First-principles data

## Ti5TaRu6(001) surface [Immm], 13.0 Å film
r2SCAN+SOC results
electron work function: 4.55 eV

## WAl12 [Im-3], substitutional beryllium on the aluminum site (BeAl), 8.33% Be
HSE results
DOS within ~0.4 eV of EF: 0.344 states/eV per atom

## GaN, substitutional cobalt on the gallium site (CoGa), 1 in 18
LDA results
total spin moment per cell: 4 Bohr magnetons
highest spin moment of any atom: 2.581 Bohr magnetons

## 1T-NbS2
r2SCAN+D3(BJ) results
DOS within ~0.4 eV of EF: 0.519 states/eV per atom

## Ba3Bi2S8 [P-3m1]
PET-OMat-S (machine-learned potential) results
ΔHf: -0.84 eV per atom

## Sr2Zn3SnGe4 [P-4m2], neutral Zn-on-Ge antisite (site 1 of 3), 30-atom cell
LDA results
DOS within ~0.4 eV of EF: 0.303 states/eV per atom

## PdAu3Cu2In3 [P-62m], neutral boron interstitial defect (B_i), 27-atom cell, from the pure elements
GGA-PBEsol results
remark: doubtful
formation energy: 1.56 eV

## BaInP [P4/nmm]
GGA-PBEsol results
C33: 90.08 GPa
C44: 9.68 GPa
VRH Poisson's ratio: 0.280
speed of sound (longitudinal, polycrystalline): 3.433 km/s
polycrystalline transverse sound velocity: 1.898 km/s
ΘD (elastic): 199.0 K

## Ba2Bi2Se5 [P-3m1], neutral bismuth antisite on the selenium site (BiSe) (next to 6 Ba), 36-atom cell
rVV10 results
remark: doubtful: differences from other cells or methods may come from unequal k-meshes, smearings or other settings
highest spin moment of any atom: 0.436 Bohr magnetons

## FrNa2Bi, (010)-oriented slab, about 8 Å thick (on the ordered crystal's own axes), with Li for the outermost Na
TASK results
IP: 3.01 eV

## ZrTiB [Cm]
r²SCAN results
polycrystalline transverse sound velocity: 3.795 km/s
ΘD (elastic): 508.2 K

## TiRuIr2O8 [Imm2]
MACE-MPA-0 (machine-learned potential) results
average volume per atom: 11.0 Å³/atom

## CuPbF6(11-20) surface [R-3], 10.8 Å film
LDA results
remark: doubtful: it includes the strain energy of another functional's geometry
surface energy per unit area: 0.97 J/m²

## HfAg8 [I4/mmm]
MACE-MPA-0 (machine-learned potential) results
K0: 90 GPa

## Pb2CdSTe2(11-20) surface [P-3m1], 6.5 Å film
HSEsol results
calculated energy band gap: 0.98 eV

## NbVSb4(010) surface [Cm], 7.2 Å film
vdW-DF2 results
electron work function: 4.42 eV

## CsPdBr3 [C2/c]
PET-OMAD-S (machine-learned potential) results
ΔHf: -1.04 eV per atom

## HfZrBi [I4mm], (110) surface, 10.6 Å film
HSE results
DOS within ~0.2 eV of EF: 0.750 states/eV per atom

## Sc4Ru3Co [Fmmm]
GGA-PBEsol results
DOS within ~0.4 eV of EF: 0.846 states/eV per atom

## Rh2O3(II)-type Al2O3, substitutional gold on the aluminum site (AuAl), 1 in 16
r2SCAN+rVV10 results
total spin moment per cell: 2 Bohr magnetons
highest spin moment of any atom: 0.887 Bohr magnetons

## SrNbO3 [I4/mcm], neutral H interstitial, 30-atom cell, from the pure elements
r²SCAN results
formation energy: 1.10 eV

## VHf2Se6 [P-31m]
rVV10 results
net magnetization: 0.13 Bohr magnetons per atom

## MgTaN2 [I41/amd]
GGA-PBEsol results
DOS within ~0.4 eV of EF: 0.203 states/eV per atom

## CdZnSSe [R3m], neutral Zn vacancy (site 2 of 4), 48-atom cell
LDA results
remark: doubtful: the moment doesn't fit the electron count, so bands are partly filled on this k-mesh
total spin moment per cell: 0.758 Bohr magnetons
highest spin moment of any atom: 0.296 Bohr magnetons

## SnGe5C2 [Cm], substitutional boron on the carbon site (BC) (next to 4 Ge), 1 in 8
LDA results
DOS within ~0.4 eV of EF: 0.082 states/eV per atom

## Ir2CoAl(11-20) surface [P3m1], 8.1 Å film
HSE results
DOS within ~0.2 eV of EF: 0.381 states/eV per atom
spin polarisation in the vicinity of the Fermi level: 30.75 %
highest spin moment of any atom: 2.184 Bohr magnetons

## PtPdNi4 [F-43m], neutral palladium vacancy (VPd), 24-atom cell, from the pure elements
GGA-PBEsol results
formation energy: 2.12 eV

## Cs2AuH5(100) surface [I4mm], 9.3 Å film
WC results
remark: doubtful: it includes the strain energy of another functional's geometry
surface energy per unit area: 0.14 J/m²

## Co3PtCu5 [Fmm2]
r²SCAN results
average distance from Pt to its 12 nearest neighbors: 2.597 Å

## SrCu3O4 [Pm-3n], substitutional antimony on the copper site (SbCu), 1 in 12
optB88-vdW results
DOS within ~0.4 eV of EF: 0.419 states/eV per atom

## Cd7S3Se2Te2 [Imm2], Br substituting for Te, 1 in 4
r²SCAN results
substitution energy E_sub: 0.31 eV

## CoPd2(001) surface [C2/m], 11.9 Å film
HSE results
remark: doubtful: the cells may be in different spin or electronic states, so their differences needn't come from the stated change
DOS within ~0.2 eV of EF: 0.269 states/eV per atom
spin polarisation in the vicinity of the Fermi level: -24.11 %
highest spin moment of any atom: 2.456 Bohr magnetons